First-principles data

Within optB88-vdW//rev-vdW-DF2, HiPr-amd adsorbed on Al-terminated Ni2Al3(10-11) (HiPr-amd: N,N'-diisopropylacetamidine) (remark: the same calculation in rev-vdW-DF2 missed its lab check on binding energies) is found to have a harmonic-oscillator adsorption free energy at 10 Pa, 200 °C of -0.78 eV, a harmonic-oscillator adsorption free energy at 10 Pa, 300 °C of -0.44 eV and a harmonic-oscillator adsorption free energy at 10 Pa, 400 °C of -0.11 eV. Within optB88-vdW//rev-vdW-DF2, HCN* on Pt(111) (remark: the same calculation in rev-vdW-DF2 missed its lab check on binding energies) is found to have a harmonic-oscillator adsorption free energy at 10 Pa, 200 °C of 0.15 eV, a harmonic-oscillator adsorption free energy at 10 Pa, 300 °C of 0.39 eV and a harmonic-oscillator adsorption free energy at 10 Pa, 400 °C of 0.64 eV. Within rev-vdW-DF2, AlH(CH3)2 on Al/Ru-terminated RuAl(110) (remark: this method missed its lab check on binding energies; some starts fell apart, so it may be short-lived) is found to have a harmonic-oscillator adsorption free energy at 10 Pa, 200 °C of -1.46 eV, a harmonic-oscillator adsorption free energy at 10 Pa, 300 °C of -1.19 eV and a harmonic-oscillator adsorption free energy at 10 Pa, 400 °C of -0.92 eV. cyclo[CH2CH2CHCHCHCHCHCH] adsorbed on Al/Cu-terminated η2-CuAl(001) (axes b < c < a) was studied in RPBE//rev-vdW-DF2 (remark: the same calculation in rev-vdW-DF2 missed its lab check on binding energies), where its harmonic-oscillator adsorption free energy at 10 Pa, 200 °C equals -0.01 eV, its harmonic-oscillator adsorption free energy at 10 Pa, 300 °C equals 0.28 eV and its harmonic-oscillator adsorption free energy at 10 Pa, 400 °C equals 0.57 eV.